First-principles data

Crystal, Case, Method, Remark, ¹⁷⁷Hf Fermi contact hyperfine interaction [MHz], Axial part (A∥ − A_iso)/2 of the ¹⁷⁷Hf hyperfine tensor [MHz]
monoclinic HfO2, "interstitial Rh (Rh_i), charge +2, spin 1/2, about Ci symmetry, nucleus: Hf with 7 O at 2.04 to 2.24 Å, 7.03 Å from the atom with the most spin, mean of 2 alike", PBEsol on HSE06 geometries, hardly checked against measurements for such a metal; the isotropic part lacks core polarization, 3.36, 0.25